When a surface Ge atom (bonded to 3 Ge, and to Mo of the adsorbate; 0.5 Å below the adsorbate-free surface's top heavy atom) beside intact adsorbed MoO2Cl2 on bare Ge(100) in the p(2×2) buckled-dimer reconstruction (surface concentration Γ = 0.78 nm⁻²) is calculated with r2SCAN ΔSCF on r2SCAN+rVV10 geometries (remark: its lab check passed, but had no case like this; a 3p hole stands in for the 3d one), the Ge 3d5/2 BE (vs. E_vac of the adsorbate-free surface, one-point calibration to experiment) is 33.65 eV, the Ge 3d5/2 BE shift from the substrate signal is -0.15 eV, the initial-state term of ΔEB(Ge 3d5/2) relative to the substrate line is -0.08 eV and the final-state component of the Ge 3d5/2 CLS (referenced to the substrate line) is -0.07 eV.
We ran HSE06 ΔSCF on r2SCAN+rVV10 geometries on an N atom (in C2H6N; bonded to 2 C, and to Ga of the surface) of the adsorbed product of the step SiMe3(NMe2) → SiMe3* + NMe2* on bare GaN(10-10) surface (surface concentration Γ = 1.01 nm⁻²) (remark: its lab check passed, but had no case like this; the product may have lower forms) and found that its N 1s BE (vs. E_vac of the adsorbate-free surface, one-point calibration to experiment) is 402.23 eV and its N 1s BE shift from the substrate signal is 0.44 eV.
When the reaction Ir(Me-amd)(CO)2* + H* → Ir(CO)2* + HMe-amd* on Al/Ir-terminated IrAl(110) (HMe-amd: N,N'-dimethylacetamidine, Me-amd: N,N'-dimethylacetamidinate) is calculated with RPBE//rev-vdW-DF2 (remark: this method puts whole depositions too far uphill), the ΔE_rxn (species adsorbed separately) is 0.03 eV.
We ran CCSD(T)//ωB97X-D3(BJ) on the gas-phase dissociative ionization e⁻ + AlH2(iBu) → AlH(iBu) + H⁺ + 2 e⁻ (remark: not checked against measurements) and found that its 0 K thermochemical threshold energy is 17.20 eV.
When the reactant complex of the gas-phase reaction Ru(C2H5)Cp(CO)2 + Si(O)(OSiH3)3 → Ru(CH3CH)Cp(CO)2 + Si(OH)(OSiH3)3 (doublet; second reactant: a molecular model of a non-bridging oxygen, which is an Si-O radical; surface modeled: silica) is calculated with ωB97M-V//ωB97X-D3(BJ) (remark: not checked against measurements), the enthalpy at 298 K with respect to the infinitely separated reactants is -106.7 kJ/mol.
We ran harmonic transition-state theory on RPBE//rev-vdW-DF2 on MoO(NH2)Cl2(ad) → MoO(NH2)Cl(ad) + Cl(ad) on β-Mo2N(001) (Mo/N-terminated) (remark: the program warned about an electronic state) and found that its log10 k_fwd (s⁻¹) at 200 °C is 7.4, its log10 k_fwd (s⁻¹) at 300 °C is 8.4, its log10 k_fwd (s⁻¹) at 400 °C is 9.1 and its base-10 logarithm of the per-site reverse rate constant in s⁻¹ at 300 °C and unit coverages is 10.2.
We ran RPBE//r2SCAN+rVV10 on the reaction O-SiH(NMe2)2* + NH2 → O-SiH(NMe2)(NMeCH2)* + NH3 (hydrogen abstraction by a radical; following O-H* + SiH(NMe2)3 → O-SiH(NMe2)2* + HNMe2; the grafted Si is bonded to one O of the surface) on (101)-oriented alpha-cristobalite SiO2 with a silanol number of 4.9 OH/nm2 (all single silanols) (simulation cell of area 1.63 nm²) (remark: not checked against measurements; no other adsorption site was searched) and found that its adsorption energy E_ads of the reactant (negative = exothermic) is -0.04 eV.
When CH2ICO* → CHICO* + H* on Ru(0001) is calculated with harmonic transition-state theory on r2SCAN+rVV10//rev-vdW-DF2 (remark: the same calculation in rev-vdW-DF2 missed its lab check on barriers; only an estimate, as no saddle converged; a reactant or product has no intact minimum), the base-10 logarithm of the per-site reverse rate constant in s⁻¹ at 300 °C and unit coverages is 5.8.